aqueous species MoO$_2$(C$_6$H$_6$O$_7$)(OH)⁻, distorted octahedral, singlet, ligand bound by 1 alcohol O and 2 carboxyl O, protonated at carboxyl O ×2; ligand, in any protonation state: citrate by ωB97M-V/SMD//B3LYP-D4 with no outer waters => partial charge on Mo from IAO population analysis 1.86 e, intrinsic atomic orbital charge on the citrate ligand -1.14 e, average oxo ligand charge (IAO) -0.65 e, IAO charge on the hydroxide ligand -0.41 e, max q$_{IAO}$(H) 0.436 e
[MoO$_3$(C$_9$H$_6$NO)(OH)]2− in water, distorted octahedral, singlet, ligand bound by 1 phenolic O and 1 ring N; ligand, in any protonation state: 8-hydroxyquinolinate by ωB97M-V/SMD//B3LYP-D4 with no outer waters => partial charge on Mo from IAO population analysis 1.79 e, intrinsic atomic orbital charge on the 8-hydroxyquinolinate ligand -0.60 e, average oxo ligand charge (IAO) -0.84 e, IAO charge on the hydroxide ligand -0.66 e, max q$_{IAO}$(H) 0.363 e
[MoO$_2$(C$_7$H$_5$O$_3$)(OH)(H$_2$O)]⁰(aq), distorted octahedral, singlet, ligand bound by 1 carboxyl O and 1 phenolic O, protonated at carboxyl O; ligand, in any protonation state: salicylate by ωB97M-V/SMD//B3LYP-D4 with no outer waters => partial charge on Mo from IAO population analysis 1.87 e, intrinsic atomic orbital charge on the salicylate ligand -0.35 e, average oxo ligand charge (IAO) -0.62 e, IAO charge on the hydroxide ligand -0.40 e, IAO charge on the water ligand 0.11 e, max q$_{IAO}$(H) 0.441 e
aqueous species MoO$_2$(H$_2$PO$_4$)$_2$(OH)(H$_2$O)⁻, distorted octahedral, singlet, ligand bound by 2 phosphoryl O, protonated at phosphoryl O ×4; ligand, in any protonation state: phosphate by ωB97M-V/SMD//B3LYP-D4 with no outer waters => partial charge on Mo from IAO population analysis 1.88 e, avg. IAO charge on a bound H$_2$PO$_4$ ligand -0.68 e, average oxo ligand charge (IAO) -0.59 e, IAO charge on the hydroxide ligand -0.41 e, IAO charge on the water ligand 0.08 e, max q$_{IAO}$(H) 0.443 e
[MoF$_2$(OH)$_4$]2− in water, octahedral, triplet by ωB97M-V/SMD//B3LYP-D4 with no outer waters => partial charge on Mo from IAO population analysis 1.74 e, IAO atomic charge averaged over the F ligands -0.71 e, mean partial charge per coordinated hydroxide in the intrinsic atomic orbital basis -0.58 e, max q$_{IAO}$(H) 0.380 e, spin population ρ$_s$(Mo) 1.84
aqueous [Mo(H$_2$PO$_4$)(H$_2$O)$_5$]²⁺ ion, octahedral, quartet, ligand bound by 1 phosphoryl O, protonated at phosphoryl O ×2; ligand, in any protonation state: phosphate by ωB97M-V/SMD//B3LYP-D4 with no outer waters => partial charge on Mo from IAO population analysis 1.56 e, intrinsic atomic orbital (IAO) charge of the H$_2$PO$_4$ ligand -0.57 e, ⟨q$_{IAO}$⟩ of the H₂O ligands 0.20 e, max q$_{IAO}$(H) 0.451 e, spin population ρ$_s$(Mo) 2.87
aqueous [MoO3Cl]⁻, tetrahedral, singlet by ωB97M-V/SMD//B3LYP-D4 with no outer waters => partial charge on Mo from IAO population analysis 1.74 e, IAO charge q(Cl) of the ligand atom -0.48 e, average oxo ligand charge (IAO) -0.75 e
aqueous [MoOF5(OH)]²⁻, pentagonal bipyramidal, singlet by ωB97M-V/SMD//B3LYP-D4 with no outer waters => partial charge on Mo from IAO population analysis 2.12 e, IAO atomic charge averaged over the F ligands -0.62 e, O(oxo) IAO charge -0.55 e, IAO charge on the hydroxide ligand -0.47 e, max q$_{IAO}$(H) 0.383 e
aqueous [MoO2(C6H4NO2)(OH)(H2O)], distorted octahedral, singlet, ligand bound by 1 carboxyl O and 1 ring N; ligand, in any protonation state: picolinate by ωB97M-V/SMD//B3LYP-D4 with no outer waters => partial charge on Mo from IAO population analysis 1.86 e, intrinsic atomic orbital charge on the picolinate ligand -0.41 e, IAO charge on the water ligand 0.12 e, IAO charge on the hydroxide ligand -0.37 e, average oxo ligand charge (IAO) -0.60 e, max q$_{IAO}$(H) 0.435 e
[MoO$_2$(C$_6$H$_5$O$_2$)$_2$]⁰(aq), distorted octahedral, singlet, ligand bound by 2 phenolic O and 2 phenolic OH, protonated at coordinated phenolic O ×2; ligand, in any protonation state: catecholate by ωB97M-V/SMD//B3LYP-D4 with no outer waters => partial charge on Mo from IAO population analysis 1.86 e, mean intrinsic atomic orbital charge per catecholate ligand -0.33 e, average oxo ligand charge (IAO) -0.59 e, max q$_{IAO}$(H) 0.446 e
aqueous species MoF$_4$(OH)(H$_2$O)⁻, octahedral, triplet by ωB97M-V/SMD//B3LYP-D4 with no outer waters => partial charge on Mo from IAO population analysis 1.84 e, IAO atomic charge averaged over the F ligands -0.64 e, IAO charge on the hydroxide ligand -0.45 e, IAO charge on the water ligand 0.18 e, max q$_{IAO}$(H) 0.443 e, spin population ρ$_s$(Mo) 1.81
aqueous [MoO2(HPO4)(H2PO4)(OH)(H2O)]²⁻, distorted octahedral, singlet, ligand bound by 2 phosphoryl O, protonated at phosphoryl O ×3; ligand, in any protonation state: phosphate by ωB97M-V/SMD//B3LYP-D4 with no outer waters => partial charge on Mo from IAO population analysis 1.87 e, intrinsic atomic orbital (IAO) charge of the H$_2$PO$_4$ ligand -0.81 e, intrinsic atomic orbital (IAO) charge of the HPO$_4$ ligand -1.46 e, average oxo ligand charge (IAO) -0.60 e, IAO charge on the hydroxide ligand -0.40 e, IAO charge on the water ligand 0.01 e
[MoO$_2$(C$_2$H$_4$NO$_2$)(OH)(H$_2$O)]⁰(aq), distorted octahedral, singlet, ligand bound by 1 amine N and 1 carboxyl O; ligand, in any protonation state: glycinate by ωB97M-V/SMD//B3LYP-D4 with no outer waters => partial charge on Mo from IAO population analysis 1.86 e, intrinsic atomic orbital charge on the glycinate ligand -0.40 e, average oxo ligand charge (IAO) -0.60 e, IAO charge on the hydroxide ligand -0.38 e, IAO charge on the water ligand 0.11 e, max q$_{IAO}$(H) 0.430 e
aqueous species MoO$_3$(C$_9$H$_6$NO)(H$_2$O)⁻, distorted octahedral, singlet, ligand bound by 1 phenolic O and 1 ring N; ligand, in any protonation state: 8-hydroxyquinolinate by ωB97M-V/SMD//B3LYP-D4 with no outer waters => partial charge on Mo from IAO population analysis 1.78 e, intrinsic atomic orbital charge on the 8-hydroxyquinolinate ligand -0.49 e, average oxo ligand charge (IAO) -0.79 e, IAO charge on the water ligand 0.09 e, max q$_{IAO}$(H) 0.421 e
[MoO$_2$F$_4$]2− in water, octahedral, singlet by ωB97M-V/SMD//B3LYP-D4 with no outer waters => partial charge on Mo from IAO population analysis 2.02 e, IAO atomic charge averaged over the F ligands -0.66 e, average oxo ligand charge (IAO) -0.68 e
[MoF$_5$(H$_2$O)]⁰(aq), octahedral, doublet by ωB97M-V/SMD//B3LYP-D4 with no outer waters => partial charge on Mo from IAO population analysis 2.16 e, IAO atomic charge averaged over the F ligands -0.48 e, IAO charge on the water ligand 0.26 e, max q$_{IAO}$(H) 0.466 e, spin population ρ$_s$(Mo) 0.86